Calculated properties

SiCl₃⁻ formation through loss of neutral NH₂ in DEA to gaseous SiCl₃(NH₂) by PBE0-D3(BJ)//ωB97X-D3(BJ) (remark: not checked against measurements) → 0 K thermochemical threshold energy 1.69 eV
gas-phase dissociative electron attachment e⁻ + AsH2(NHtBu) → AsH2 + NHtBu⁻ by PBE0-D3(BJ)//ωB97X-D3(BJ) (remark: not checked against measurements) → 0 K thermochemical threshold energy 1.83 eV
gas-phase ion-pair formation e⁻ + GaMeI → GaMe⁺ + I⁻ + e⁻ by ωB97M-V//ωB97X-D3(BJ) (remark: not checked against measurements) → 0 K thermochemical threshold energy 6.48 eV
gas-phase ion-pair formation e⁻ + InH3(py) → InH2(py)⁺ + H⁻ + e⁻, py: pyridine by ωB97M-V//ωB97X-D3(BJ) (remark: not checked against measurements) → 0 K thermochemical threshold energy 7.58 eV